amorphous 5:1:6 indium-gallium-zinc oxide, O atom (bonded to 2 In and 2 Zn; 3.02 Å from the defect) at an O vacancy (charge +2; the missing O was bonded to 2 In and 2 Zn; nearest metals Zn at 2.3 Å, In at 2.4 Å, Zn at 2.5 Å, In at 2.6 Å and Zn at 3.0 Å)
functional: DFT-r2SCAN
remark: not checked against measurements; a learned potential made the glass; without the cell's charged background, about 0.2 eV higher per unit of positive charge; with the core hole its sign may differ
ΔE_B(O 1s, initial state) with respect to the pristine-film O average: 0.24 eV
initial-state contribution to the O 1s binding energy shift, referenced to the same atom with no defect present: 0.20 eV

amorphous In2O3, O atom (bonded to 3 In; 3.97 Å from the defect) at interstitial H (charge -1; as H on metal; nearest metals In at 1.9 Å, In at 1.9 Å, In at 2.6 Å, In at 2.6 Å and In at 3.8 Å)
functional: DFT-r2SCAN
remark: not checked against measurements; a learned potential made the glass; usually not the lowest form at this charge; without the cell's charged background, about 0.2 eV higher per unit of positive charge; with the core hole its sign may differ
ΔE_B(O 1s, initial state) with respect to the pristine-film O average: 0.14 eV
initial-state contribution to the O 1s binding energy shift, referenced to the same atom with no defect present: 0.00 eV

amorphous InGaZnO4 of low density (5.53 g/cm³), O atom (bonded to 1 In, 1 Ga and 2 Zn; 2.92 Å from the defect) at interstitial H (charge -1; as H on metal; nearest metals Zn at 1.6 Å, Zn at 2.0 Å, Zn at 2.6 Å, Ga at 3.1 Å and Ga at 3.2 Å)
functional: DFT-r2SCAN
remark: not checked against measurements; a learned potential made the glass; usually not the lowest form at this charge; without the cell's charged background, about 0.2 eV higher per unit of positive charge; with the core hole its sign may differ
ΔE_B(O 1s, initial state) with respect to the pristine-film O average: 0.02 eV
initial-state contribution to the O 1s binding energy shift, referenced to the same atom with no defect present: -0.17 eV

amorphous 2:1:2 indium-gallium-zinc oxide, O atom (bonded to 2 Ga and 1 Zn; 2.92 Å from the defect) at an O vacancy holding two H (charge 0; as two H on metals; the missing O was bonded to 1 In, 1 Ga and 2 Zn; nearest metals Zn at 2.0 Å, Zn at 2.0 Å, Ga at 2.5 Å, In at 2.8 Å and Zn at 3.1 Å)
functional: DFT-r2SCAN
remark: not checked against measurements; a learned potential made the glass; includes a lasting rearrangement of the glass; with the core hole its sign may differ
ΔE_B(O 1s, initial state) with respect to the pristine-film O average: 0.61 eV
initial-state contribution to the O 1s binding energy shift, referenced to the same atom with no defect present: 0.37 eV

amorphous indium-zinc oxide (2:1 In:Zn), O atom (bonded to 3 In; 1.96 Å from the defect) at an O vacancy (charge +2; the missing O was bonded to 3 In; nearest metals In at 2.2 Å, In at 2.2 Å, In at 2.8 Å, In at 3.3 Å and In at 3.6 Å)
functional: DFT-r2SCAN
remark: not checked against measurements; a learned potential made the glass; includes a lasting rearrangement of the glass; without the cell's charged background, about 0.2 eV higher per unit of positive charge; with the core hole its sign may differ
ΔE_B(O 1s, initial state) with respect to the pristine-film O average: 0.05 eV
initial-state contribution to the O 1s binding energy shift, referenced to the same atom with no defect present: 0.47 eV

amorphous 1:3:6 indium-gallium-zinc oxide, O atom (bonded to 2 Ga and 2 Zn; 2.65 Å from the defect) at an O vacancy holding one H (charge -1; as H on metal; the missing O was bonded to 2 Ga and 1 Zn; nearest metals Ga at 1.8 Å, Zn at 2.0 Å, Ga at 2.4 Å, Zn at 2.5 Å and Zn at 3.1 Å)
functional: DFT-r2SCAN
remark: not checked against measurements; a learned potential made the glass; it may ionize in a larger cell; metals trap two of the electrons, and in HSE06 such forms are almost never as stable as charge +1; without the cell's charged background, about 0.2 eV higher per unit of positive charge; with the core hole its sign may differ
ΔE_B(O 1s, initial state) with respect to the pristine-film O average: 0.62 eV
initial-state contribution to the O 1s binding energy shift, referenced to the same atom with no defect present: -0.31 eV

amorphous In-Ga-Zn oxide (In:Ga:Zn = 2:3:1), O atom (bonded to 2 Ga and 1 Zn; 2.67 Å from the defect) at an O vacancy holding one H (charge -1; as H on metal; the missing O was bonded to 1 In and 2 Ga; nearest metals Ga at 1.8 Å, Ga at 1.8 Å, In at 2.1 Å, Ga at 3.6 Å and Ga at 3.6 Å)
functional: DFT-r2SCAN
remark: not checked against measurements; a learned potential made the glass; it may ionize in a larger cell; metals trap two of the electrons, and in HSE06 such forms are almost never as stable as charge +1; without the cell's charged background, about 0.2 eV higher per unit of positive charge; with the core hole its sign may differ
ΔE_B(O 1s, initial state) with respect to the pristine-film O average: -0.13 eV
initial-state contribution to the O 1s binding energy shift, referenced to the same atom with no defect present: -0.21 eV

amorphous In-Ga-Zn oxide (In:Ga:Zn = 2:1:1), O atom (bonded to 1 In, 1 Ga and 1 Zn; 3.05 Å from the defect) at interstitial H (charge -1; as H on metal; nearest metals Zn at 1.5 Å, Ga at 2.1 Å, In at 2.6 Å, In at 3.2 Å and Ga at 3.5 Å)
functional: DFT-r2SCAN
remark: not checked against measurements; a learned potential made the glass; usually not the lowest form at this charge; without the cell's charged background, about 0.2 eV higher per unit of positive charge; with the core hole its sign may differ
ΔE_B(O 1s, initial state) with respect to the pristine-film O average: -0.20 eV
initial-state contribution to the O 1s binding energy shift, referenced to the same atom with no defect present: -0.03 eV

amorphous 1:3:2 indium-gallium-zinc oxide, O atom (bonded to 1 In, 1 Ga and 3 Zn; 3.98 Å from the defect) at interstitial H (charge -1; as H on metal; nearest metals In at 1.7 Å, Zn at 1.9 Å, Ga at 2.3 Å, Ga at 2.9 Å and In at 3.3 Å)
functional: DFT-r2SCAN
remark: not checked against measurements; a learned potential made the glass; usually not the lowest form at this charge; without the cell's charged background, about 0.2 eV higher per unit of positive charge; with the core hole its sign may differ
ΔE_B(O 1s, initial state) with respect to the pristine-film O average: -0.26 eV
initial-state contribution to the O 1s binding energy shift, referenced to the same atom with no defect present: -0.14 eV

amorphous 1:2:1 indium-gallium-zinc oxide, O atom (bonded to 1 In, 2 Ga and 1 Zn; 2.85 Å from the defect) at interstitial H (charge -1; as a hydroxyl; nearest metals Ga at 2.4 Å, Zn at 2.5 Å, Zn at 2.5 Å, In at 2.6 Å and Ga at 2.8 Å)
functional: DFT-r2SCAN
remark: not checked against measurements; a learned potential made the glass; metals trap two of the electrons, and in HSE06 such forms are almost never as stable as charge +1; without the cell's charged background, about 0.2 eV higher per unit of positive charge; with the core hole its sign may differ
ΔE_B(O 1s, initial state) with respect to the pristine-film O average: 0.24 eV
initial-state contribution to the O 1s binding energy shift, referenced to the same atom with no defect present: 0.07 eV

amorphous gallium-zinc oxide (1:1 Ga:Zn), O atom (bonded to 2 Ga and 1 Zn; 3.52 Å from the defect) at an O vacancy (charge 0; the missing O was bonded to 2 Ga and 1 Zn; nearest metals Ga at 1.4 Å, Zn at 1.8 Å, Ga at 2.1 Å, Ga at 3.3 Å and Zn at 3.3 Å)
functional: DFT-r2SCAN
remark: not checked against measurements; a learned potential made the glass; with the core hole its sign may differ
ΔE_B(O 1s, initial state) with respect to the pristine-film O average: -0.73 eV
initial-state contribution to the O 1s binding energy shift, referenced to the same atom with no defect present: -0.46 eV

amorphous In-Ga-Zn oxide (In:Ga:Zn = 4:2:3), O atom (bonded to 2 In and 2 Zn; 3.06 Å from the defect) at an O vacancy holding one H (charge -1; as H on metal; the missing O was bonded to 2 In and 1 Zn; nearest metals In at 1.7 Å, In at 2.1 Å, Zn at 2.1 Å, In at 3.4 Å and In at 3.5 Å)
functional: DFT-r2SCAN
remark: not checked against measurements; a learned potential made the glass; metals trap two of the electrons, and in HSE06 such forms are almost never as stable as charge +1; without the cell's charged background, about 0.2 eV higher per unit of positive charge; with the core hole its sign may differ
ΔE_B(O 1s, initial state) with respect to the pristine-film O average: -0.49 eV
initial-state contribution to the O 1s binding energy shift, referenced to the same atom with no defect present: 0.04 eV